compound; space group; case; method; quadrupole coupling eQVzz/h of ⁶⁹Ga [MHz]; net spin on the atom (in its Voronoi cell) [electrons]
wurtzite GaN; #186; osmium substituting for gallium (Os_{Ga}), charge +3, spin 1, about C3v symmetry, nucleus: Ga with 4 N at 1.93 to 2.00 Å, 5.18 Å from the atom with the most spin; r2SCAN on HSE06 geometries; 16.8; 0.000
β-Ga2O3; -; mercury substituting for gallium (Hg_{Ga}), charge +1, spin 1, on the Ga site with 6 O at a mean 2.00 Å, about Cs symmetry, nucleus: Ga with 4 O at 1.82 to 1.86 Å, 3.39 Å from the atom with the most spin, mean of 2 alike; PBEsol on HSE06 geometries; 14.6; 0.001